1. Ti2Ni (I4/mmm): r2SCAN density 5.92 g/cc, signed distance to the hull of all other phases (positive above) -14 meV per atom, cohesive energy of the solid 4.95 eV per atom, DOS(EF) 0.67 per eV per atom
2. TiMoN2 (R-3m): PBE net spin moment 0.00 Bohr magnetons per atom
3. LuAlO3 (Imma): DD-r2SCANH with spin-orbit coupling offset of the lowest direct gap above the band gap computed with DD-r²SCANH 0.00 eV
4. YScSi3 (Pmmn): r2SCAN atomic volume 19.4 A^3/atom
5. ScNi2B2 (I4/mmm): the learned potential PET-OMATPES, at its own relaxed structure and not DFT's volume after relaxation with a machine learning potential 10.14 A^3/atom, ML-potential energy of formation for structures optimised with the same potential -0.599 eV per atom, ML-potential decomposition energy (negative if stable, all structures relaxed with the same potential) 20 meV per atom
6. Mn2TiTaO6 (R3): r2SCAN net spin moment 0.00 Bohr magnetons per atom
7. Mn2Ir (I4/mmm): r2SCAN theoretical VBM–CBM gap 0.00 eV
8. NbXeBr5 (P-1): r2SCAN+rVV10 bulk elastic modulus 8 GPa
9. CdB2Te4 (I-4): HSEsol theoretical VBM–CBM gap 2.01 eV
10. KMgCl3 (Pm-3m): r2SCAN+rVV10 density 2.34 g/cc, signed distance to the hull of all other phases (positive above) 24 meV per atom, cohesive energy of the solid 3.60 eV per atom; vs lab value: KMgCl3 (phase not stated): density = 2.2 g/cm³
11. Na2FeO4 (Cmcm): HSE06 decrease in HSE06 Eg on switching to the FM configuration 0.27 eV, HSE06 band gap in the ferromagnetic state 2.89 eV
12. Mn2CoZnC (P4/mmm): PBE net spin moment 0.00 Bohr magnetons per atom